DFT results

## GaNi<sub>2</sub>Y<sub>2</sub> in Immm, orthorhombic
r²SCAN results
mass density: 6.60 g/cm3
E<sub>compound</sub> − E<sub>competing</sub> phases: -10 meV per atom
cohesive energy: 4.63 eV per atom
total DOS at the Fermi energy: 0.57 per eV per atom